Simulation summary

MS-B86bl run on F₃Li₂Rb(100) surface (No. 139), film thickness 3.8 Å (remark: doubtful: it includes the strain energy of another functional's geometry) finished: surface formation energy = 0.25 J m⁻²